rearranged fluorinated wurtzite-type ZnO(10-10) with surface F, after 2-for-1 replacement of oxygen by fluorine (2.2 O replaced per nm²), 1.34 nm² cell | r2SCAN+rVV10 (remark: a rebuilt layer, which a real surface needn't reach; from a provisional projection) | ⟨ICOHP⟩ before modification (intact back bonds to F and O, surface Zn receiving 2 added F): -1.93 eV | mean back-bond ICOHP after the modification step for surface zinc bearing 2 added F (intact bonds to fluorine and oxygen only): -1.79 eV